## fluorinated α-Al2O3(0001), with 5.1 terminal F and 5.1 bridging F per nm², recoil ejection of F from the surface, kick along the outward normal to the F atom, which has 3 F-Al bonds to the surface and lies 2.33 Å below the highest atom, 1.37 nm² cell at 0 K
r²SCAN molecular dynamics results
remark: not checked against measurements; from the kinematics of one elastic head-on hit from behind, so not a sputtering threshold
lowest helium ion kinetic energy that can impart the threshold recoil: 25.2 eV
lowest neon ion kinetic energy that can impart the threshold recoil: 14.5 eV
lowest argon ion kinetic energy that can impart the threshold recoil: 16.6 eV
lowest krypton ion kinetic energy that can impart the threshold recoil: 24.0 eV
lowest xenon ion kinetic energy that can impart the threshold recoil: 32.8 eV
min. e-beam energy for threshold recoil: 113 keV